With r2SCAN+U, we obtain for VCrO3 (R3c, #161) a bipolar splitting energy of 0.00 eV.
Calculations on monoclinic MnCoLa2O6 with r2SCAN+U yield a bipolar splitting energy of 0.00 eV.
With PBEsol, we obtain for Mn3K2S4 (C222, #21) a bipolar splitting energy of 0.18 eV.
With r2SCAN+U, we obtain for Cr3Fe3O8 (C2/m, #12) a bipolar splitting energy of 0.00 eV.